Cu10W8O29 in C2/m (gap: HSE06, wavelength: 589, thickness: 500) was studied in an independent-particle absorption spectrum (r²SCAN, shifted to HSE06's gap), where its calculated energy of the absorption threshold above the fundamental gap equals 0.41 eV, its real part of the complex refractive index at 589 nm equals 2.53 and its birefringence (λ = 589 nm) equals 0.087.